* rutile SnO2 (space group P42/mnm), (001) surface, 4.8 Å film: r²SCAN ionization potential (IP) 6.5 eV; vs measured: SnO2 (P42/mnm): ionisation energy = 8.6 eV
* CdO, (001) film, about 12 Å thick, with Sr for the outermost Cd: PBE+D3 computed Eg (direct) 0.822 eV
* Ta2CAl(11-20) (space group R-3m, no. 166), 6.2 Å thin film: MS2 (remark: doubtful: it includes the strain energy of another functional's geometry) surface energy γ 2.8 J m-2
* calcite calcium carbonate (space group R-3c, no. 167), fluorine dopant on an oxygen site, on 1 of 24 sublattice sites: PBEsol computed max. energy gap near EF 4.444 eV, computed E_LUMO − E_HOMO 0.474 eV
* Al4As3Sb (space group Amm2): PBE unit-cell parameter a 4.144 Å, b-axis length 8.289 Å, c lattice constant 11.71 Å
* WMoN (space group P2/m): PBE E_form -0.2 eV per atom
* rock-salt strontium sulphide(001), 17.9 Å thin film: r²SCAN computed energy band gap 2.8 eV; vs measured: bulk SrS (rock salt, Fm-3m): band gap = 4.3 eV (indirect)
* AlN (space group Fm-3m), (001) surface, 18.2 Å film: r2SCAN+rVV10 ionization potential (IP) 4.9 eV; vs measured: AlN (P63mc): ionisation energy = 9.5 eV (air-exposed epitaxial film, unchanged after sputter and anneal, synchrotron ARUPS)